{"formula": "(100)-oriented MgY₄In₃ surface", "sg": "I4/mmm, no. 139", "case": "slab thickness = 13.1 Å", "xc": "DFT-PBEsol", "mean density of states in a window of roughly ±0.2 eV centred on E_F [states/eV per atom]": 0.899}